{"compound": "Tl₃Pu₃HfS₈", "space_group": "#166", "method": "r²SCAN+rVV10", "average partial charge on thallium by Bader partitioning [e]": 0.63, "average partial charge on plutonium by Bader partitioning [e]": 1.80, "average partial charge on hafnium by Bader partitioning [e]": 2.24, "average partial charge on sulfur by Bader partitioning [e]": -1.19}
{"compound": "C₆H₄Cl₂N₂NiS", "space_group": "#51", "method": "r²SCAN+rVV10", "hole density-of-states effective mass [m_0]": 4.0, "effective density of states for holes at T = 300 K [cm⁻³]": 2e+20, "separation of the two highest valence bands in the VBM spin channel [eV]": 0.00}